First-principles data

At the rev-vdW-DF2 level, a 2D sheet of Tl2O (thallium(I) oxide) [R-3m, no. 166] (1 layer) shows a direction-averaged hole mass m_h (harmonic mean) of 0.231 mₑ. According to DFT-PBEsol, a neutral Y self-interstitial in Y2LuScO6 [P-6m2, no. 187] (30-atom cell) (remark: doubtful) has a total spin magnetic moment of the cell of 0.370 μ_B and a maximum local spin moment of 0.054 μ_B.